bulk solid NiCl2 (R-3m), etch reaction NiCl2(s) + CH4(g) → NiCl(CH3)(g) + HCl(g)
functional: HSE06-D3(BJ)//r²SCAN+rVV10
remark: only r2SCAN+rVV10 has a lab check's verdict
overall reaction energy per atom removed: 4.36 eV

TiSi2 (Fddd), randomly placed Ti atoms on Si sites, 6.2 per 100 lattice sites, or 9% of the Si sites, atoms at rest, averaged over directions
functional: PBEsol + Kubo-Greenwood
remark: not checked against measurements
residual resistivity: 128 μΩ cm
residual resistivity per defect concentration: 21 μΩ cm per % of sites

N,N'-dimethylacetamidinate (Me-amd) dissociation Al(Me-amd)(C2H5)2* → Al(C2H5)2* + Me-amd* on Al/Co-terminated CoAl(110), Me-amd: N,N'-dimethylacetamidinate
functional: optB88-vdW//rev-vdW-DF2
remark: this method puts whole depositions too far uphill
reaction energy (each species adsorbed separately): -0.05 eV

Si3Ge (P-4m2) with P on 1.56% of the Ge sites (1.9×10²⁰ cm⁻³), ordered alloy, periodic array of neutral dopants, at the undoped r2SCAN lattice, no spin-orbit coupling
functional: LAK on r²SCAN geometries
remark: the same calculation in HSE06 missed its lab check
calculated change in the band gap (undoped host with as many electrons in jellium): 0.002 eV

AlF2(H2O)-OAl(OH)2(H2O) in an aqueous medium, before any attack on the bond shown by the dash, its lowest tautomer has a proton moved
functional: ωB97M-V/SMD//B3LYP-D4
Al-O Wiberg bond order (bond to the leaving group): 0.43
intrinsic atomic orbital charge on the central Al: 1.68 e
intrinsic atomic orbital charge on the leaving O: -0.90 e
HOMO energy: -11.103 eV
LUMO energy (may be a diffuse state): 0.405 eV

amorphous HfO2 with 6.7 OH per nm², reaction O-H* + Hf(OtBu)4 → O-Hf(OtBu)3* + tBuOH (Hf(OtBu)4 = tetrakis(tert-butoxo)hafnium) at a full inhibitor layer of bis(dimethylamino)dimethylsilane (bound by SiMe2(NMe2)2 + H* → SiC4H12N* + C2H7N; 1.7 per nm²), less one molecule per cell,, 1.19 nm² cell, gas at 10 Pa
functional: transition-state theory on HSE06-D3(BJ)//r²SCAN+rVV10
remark: not checked against measurements; one patch of a glass that a learned potential made; with estimated vibrations
log10 of the reverse rate constant in s⁻¹ (250 °C): 10.5
log10 of the reaction probability per collision (250 °C): -0.4

Rh (Fm-3m), interstitial I, under 1 bar of I2, if no compound forms
functional: r2SCAN meta-GGA
remark: not checked against measurements; the small cell strains the interstitial, raising its energy
log10 of the solubility in I atoms per host atom (100 °C): -118.4
log10 of the solubility in I atoms per host atom (400 °C): -67.5
log10 of the solubility in I atoms per host atom (800 °C): -43.9

bare W(110), reaction Mo(NMe2)4 → Mo(NMe2)3* + NMe2* (Mo(NMe2)4 = tetrakis(dimethylamido)molybdenum) at a full inhibitor layer of (dimethylamino)trimethylsilane (bound by SiMe3(NMe2) → SiC5H14N* + ½ H2; 2.0 per nm²), 1.48 nm² cell, gas at 10 Pa
functional: transition-state theory on r²SCAN+rVV10
remark: not checked against measurements; a product has no bond to the surface, and might desorb; the inhibitors move aside, over an unknown barrier; the product can fall back, so it assumes a further step that takes 1 s; with estimated vibrations
log10 of the net rate per site in s⁻¹, ignoring competing reactions (150 °C): -27.4
log10 of the net rate per site in s⁻¹, ignoring competing reactions (250 °C): -23.4
log10 of the net rate per site in s⁻¹, ignoring competing reactions (350 °C): -22.1